| Compound | Symmetry | System | Functional | Remark | Result |
|---|---|---|---|---|---|
| NW2 | I41/amd, no. 141 | interstitial Ti | PBEsol on r2SCAN geometries | not checked against measurements; the host's order may not be its lowest; a lower, disordered structure isn't counted; it pushes an atom of W off its site | E_sol(Ti) vs. bulk Ti 5.30 eV |
| NiSi | Pnma, no. 62 | Ag substitutional on Si | RPBE on r2SCAN geometries | not checked against measurements | E_sol(Ag), μ_Ag = E_bulk(Ag), μ_Si = E_bulk(Si) 1.67 eV |
| excess Fe atom in non-crystalline SiO2 | - | q = +2, E_F = E_g/2 above the VBM, average of the lowest-energy sites of all cells | DD-PBE0 on r2SCAN geometries | not checked against measurements; a learned potential made the glass | solution energy relative to a free Fe atom -2.15 eV |
| CTa | Fm-3m, no. 225 | Au substitutional on C | r²SCAN | not checked against measurements | defect formation energy of dissolved Au, carbon chemical potential from diamond, Au from its bulk 5.56 eV |